DFT results

Within r2SCAN+rVV10, isopropanol adsorbed on bare Cu(111) (0.88 nm² cell) is found to have a minimum interatomic distance between O of the adsorbed molecule and Cu of the substrate surface of 2.18 Å and a q_Bader of the adsorbed molecule of 0.00 e.